First-principles data

ωB97M-V/C-PCM//B3LYP-D4 run on F⁻ attack on a SiH2F-GeH3 cluster representing SiGe with Si–Ge bond rupture in aqueous medium, 3 further explicit waters, etchant at 1 mol/L, associative path (remark: this method missed its lab check; in ωB97M-V/SMD it lies below a neighboring minimum, so is no barrier from that side) finished: Gibbs energy at 25 °C of the second transition state, where the silicon–oxygen bond forms, referenced to infinitely separated reactants = 28.5 kJ/mol
r2SCAN-D4/SMD//B3LYP-D4 run on aqueous hydrolysis of the silicon–nitrogen bond by H2O in silicon nitride modeled as the Si(NHSiH3)F2-NHSiH3 cluster, 3 further explicit waters, in pure water, associative path (remark: this method missed its lab check; in ωB97M-V/SMD it lies below a neighboring minimum, so is no barrier from that side) finished: free energy of the hydrogen-transfer transition state TS2 with respect to the isolated reactants at 25 °C = 19.2 kJ/mol, relative Gibbs energy of the third transition state (hydrogen transfer, 25 °C, separated reactants = 0) = 15.7 kJ/mol
r2SCAN-D4/SMD//B3LYP-D4 run on aqueous cleavage of the Si-O bond of Si(CH2Cl)(OH)2-OSiH3 (a cluster model of a low-k film or a silane's monolayer) by HF with H3O⁺, 3 further explicit waters, etchant at 1 mol/L, its parts already together, associative path (remark: this method missed its lab check; in ωB97M-V/SMD it lies below a neighboring minimum, so is no barrier from that side) finished: free energy of the hydrogen-transfer transition state TS2 with respect to the isolated reactants at 25 °C = 42.0 kJ/mol
ωB97M-V/SMD//B3LYP-D4 run on aqueous cleavage of the In-O bond of In(OH)2(H2O)-OSn(OH)3 (a cluster model of an oxide of In, Ga, Zn or Sn, such as IGZO or ITO) by oxalic acid, 3 further explicit waters, etchant at 1 mol/L, a path on which the metal first binds the new group (remark: this method missed its lab check; no saddle was found, so a constrained structure stands in for it; includes the metal's uptake of water; the metal may hold too few waters; forms with a further bridge, which can be much lower, were left out) finished: Gibbs energy at 25 °C of the second transition state, where the indium–oxygen bond forms, referenced to infinitely separated reactants = -13.6 kJ/mol
LC-ωPBE-D3(BJ)/SMD//B3LYP-D4 run on aqueous cleavage of the B-N bond of B(OH)2-NHB(NH2)2 (a cluster model of boron nitride) by water (helped by H3PO4), 3 further explicit waters, etchant at 1 mol/L, associative path (remark: this method missed its lab check; in ωB97M-V/SMD it lies below a neighboring minimum, so is no barrier from that side) finished: free energy of the hydrogen-transfer transition state TS2 with respect to the isolated reactants at 25 °C = 11.3 kJ/mol
r2SCAN-D4/SMD//B3LYP-D4 run on aqueous cleavage of the Si-O bond of Si(OH)2-O in the ring Si(OH)2O(SiH2O) (a cluster model of strained SiO2) by water (helped by H3PO4), 3 further explicit waters, etchant at 1 mol/L, associative path (remark: this method missed its lab check; in ωB97M-V/SMD it lies below a neighboring minimum, so is no barrier from that side) finished: G_rel of the second TS (Si–O bond rupture with 3 H transfers, 25 °C, isolated reactants = 0) = 4.8 kJ/mol
r2SCAN-D4/SMD//B3LYP-D4 run on Si–O bond cleavage in Si(OH)3-OSiH3 (a cluster model of SiO2) by HF in aqueous solution, 4 further explicit waters, etchant at 1 mol/L, associative path (remark: this method missed its lab check; in ωB97M-V/SMD it lies below a neighboring minimum, so is no barrier from that side) finished: free energy of the hydrogen-transfer transition state TS2 with respect to the isolated reactants at 25 °C = 33.6 kJ/mol, Gibbs free energy of TS3 (Si-O bond cleavage) relative to the separated reactants at 25 °C = 38.3 kJ/mol
ωB97M-V/C-PCM//B3LYP-D4 run on oxidation of the Ge–Ge bond in the germanium cluster model GeF3–GeH3 by peracetic acid in aqueous solution, 3 further explicit waters, etchant at 1 mol/L, multistep oxidation (remark: this method missed its lab check; in ωB97M-V/SMD it lies below a neighboring minimum, so is no barrier from that side) finished: free energy of the hydrogen-transfer transition state TS2 with respect to the isolated reactants at 25 °C = 15.1 kJ/mol
DLPNO-CCSD(T)/CBS//B3LYP-D4 plus ωB97M-V/SMD solvation run on the aqueous cleavage of the Si-Si bond of SiH2(SiH3)-SiH3 (a cluster model of silicon) by HO2⁻ (keeping its O-O bond), 3 further explicit waters, etchant at 1 mol/L, associative path (remark: this method missed its lab check; no saddle was found, so a constrained structure stands in for it) finished: Gibbs free energy of TS2 (Si–Si bond cleavage) relative to the separated reactants at 25 °C = 72.7 kJ/mol
PBE0-D3(BJ)/SMD//B3LYP-D4 run on F⁻-induced rupture of the Si–Si bond in the model SiGe cluster SiH2(OH)-Si(SiH3)2GeH3 in water, 3 further explicit waters, etchant at 1 mol/L, associative path (remark: this method missed its lab check; in ωB97M-V/SMD it lies below a neighboring minimum, so is no barrier from that side; the vibrations don't confirm a saddle) finished: Gibbs free energy of TS2 (Si–Si bond cleavage) relative to the separated reactants at 25 °C = 30.2 kJ/mol
r2SCAN-D4/SMD//B3LYP-D4 run on the aqueous cleavage of the Ge-O bond of Ge(OH)3-OH by HF with H3O⁺, 3 further explicit waters, etchant at 1 mol/L, its parts already together, associative path (remark: this method missed its lab check; in ωB97M-V/SMD it lies below a neighboring minimum, so is no barrier from that side) finished: free energy of the hydrogen-transfer transition state TS2 with respect to the isolated reactants at 25 °C = 4.4 kJ/mol
r2SCAN-D4/SMD//B3LYP-D4 run on breaking of the In-O bond in a cluster model of In2O3, In(OH)F(H2O)-OIn(OH)2(H2O), by aqueous H2O2 along a pathway that preserves the latter's O-O bond, 3 further explicit waters, etchant at 1 mol/L, a path on which the metal first binds the new group (remark: this method missed its lab check; in ωB97M-V/SMD it lies below a neighboring minimum, so is no barrier from that side; includes the metal's uptake of water; the metal may hold too few waters; forms with a further bridge, which can be much lower, were left out) finished: free energy of the hydrogen-transfer transition state TS2 with respect to the isolated reactants at 25 °C = -57.0 kJ/mol
ωB97M-V/SMD//B3LYP-D4 run on Ga-P bond breaking by H2O in the water-solvated Ga(OH)2(H2O)-PH2 cluster model of GaP, 6 further explicit waters, in pure water, hydrolysis (remark: this method missed its lab check; in ωB97M-V/SMD it lies below a neighboring minimum, so is no barrier from that side; includes the metal's uptake of water; the metal may hold too few waters) finished: Gibbs energy at 25 °C of the second transition state, where the gallium–phosphorus bond breaks, referenced to infinitely separated reactants = 2.7 kJ/mol
ωB97M-V/C-PCM//B3LYP-D4 run on neutral hydrolysis of the Si-N bond in the silicon oxynitride cluster model Si(OSiH3)(NH2)2-NHSiH3 in water, 3 further explicit waters, in pure water, associative path (remark: this method missed its lab check; in ωB97M-V/SMD it lies below a neighboring minimum, so is no barrier from that side) finished: free energy of the hydrogen-transfer transition state TS2 with respect to the isolated reactants at 25 °C = 46.2 kJ/mol, relative Gibbs energy of the third transition state (hydrogen transfer, 25 °C, separated reactants = 0) = 44.2 kJ/mol
ωB97M-V/C-PCM//B3LYP-D4 run on reaction of Si(OH)2F–OSiH3 (model compound for SiO2) with HF and the H3O⁺ ion that cleaves the Si–O linkage in water, 3 further explicit waters, etchant at 1 mol/L, its parts already together, associative path (remark: this method missed its lab check; in ωB97M-V/SMD it lies below a neighboring minimum, so is no barrier from that side) finished: free energy of the hydrogen-transfer transition state TS2 with respect to the isolated reactants at 25 °C = 36.8 kJ/mol
PBE0-D3(BJ)/SMD//B3LYP-D4 run on aqueous cleavage of the Si-O bond of Si(CH(CH3)2)(OH)2-OSiH3 (a cluster model of a low-k film or a silane's monolayer) by water (helped by H3PO4), 3 further explicit waters, etchant at 1 mol/L, associative path (remark: this method missed its lab check; in ωB97M-V/SMD it lies below a neighboring minimum, so is no barrier from that side) finished: G_rel of transition state 2 (H transfer and Si–O bond rupture, 25 °C, zero at the isolated reactants) = 87.6 kJ/mol